Computed values

r2SCAN+D4 gives Sc$_3$AsO$_6$ (space group P$\bar{3}$, No. 147) a density ρ of 3.90 g/cm^3 and an E$_{hull}$ (compound itself excluded from the hull) of 49 meV atom⁻¹. r2SCAN meta-GGA gives Co$_2$ReN$_3$ (space group P4/mmm, No. 123) a density ρ of 9.75 g/cm^3, an E$_{coh}$ of 4.91 eV per atom and a Fermi-level density of states of 0.58 per eV per atom. r2SCAN meta-GGA predicts that RbNi3Se4 (space group P6/mmm) has a density ρ of 4.70 g/cm^3, an E$_{coh}$ of 3.65 eV per atom and a Fermi-level density of states of 0.517 per eV per atom. r2SCAN+rVV10 predicts that CsBSe$_2$ (space group Cmce, No. 64) has a density ρ of 3.90 g/cm^3, an E$_{hull}$ (compound itself excluded from the hull) of 21 meV atom⁻¹ and an E$_{coh}$ of 3.91 eV per atom. r2SCAN meta-GGA predicts that CsInO2 (space group Pna21) has a density ρ of 5.42 g/cm^3, an E$_{hull}$ (compound itself excluded from the hull) of 9 meV atom⁻¹ and an E$_{coh}$ of 3.86 eV per atom. r2SCAN+rVV10 gives Mg$_2$RuH$_6$ (space group R$\bar{3}$, No. 148) a density ρ of 3.60 g/cm^3 and an E$_{coh}$ of 3.12 eV per atom. r2SCAN meta-GGA gives CaCoSi$_2$ (space group Cmcm, No. 63) a density ρ of 3.88 g/cm^3, an E$_{hull}$ (compound itself excluded from the hull) of 69 meV atom⁻¹, an E$_{coh}$ of 4.51 eV per atom and a Fermi-level density of states of 0.53 per eV per atom. r2SCAN meta-GGA gives CsBeP (space group Cmcm, No. 63) a density ρ of 2.46 g/cm^3, an E$_{hull}$ (compound itself excluded from the hull) of 194 meV atom⁻¹ and an E$_{coh}$ of 3.03 eV per atom.